Computed values

| compound | space group | system | functional | result |
|---|---|---|---|---|
| Mn$_2$FeO$_3$ | I$\bar{4}$m2 | temperature: 300 | PET-OMat, anharmonic (SCPH), on a structure that the potential relaxed and DFT didn't | lowest static frequency in the superlattice at 300 K by SCPH in a learned potential 38 cm⁻¹; static frequency of the softest mode that doubles the cell at 300 K by SCPH in a learned potential 53 cm⁻¹; static frequency of the lowest optical mode at Γ, if it's polar, at 300 K by SCPH in a learned potential 89 cm⁻¹; anharmonicity σ, with zero-point motion, at 300 K by SCPH in a learned potential 0.39; vibrational free energy at 300 K by SCPH in a learned potential 9.9 meV per atom; temperature from which it is stable by SCPH in a learned potential 0.0 K |
| CsFeO2 | Pbca | temperature: 300 | PET-OMat, anharmonic (SCPH), on a structure that the potential relaxed and DFT didn't | lowest static frequency in the superlattice at 300 K by SCPH in a learned potential 6 cm⁻¹; static frequency of the softest mode that doubles the cell at 300 K by SCPH in a learned potential 6 cm⁻¹; anharmonicity σ, with zero-point motion, at 300 K by SCPH in a learned potential 0.28; vibrational free energy at 300 K by SCPH in a learned potential -6.1 meV per atom; anharmonicity σ, without zero-point motion, at 300 K by SCPH in a learned potential 0.28 |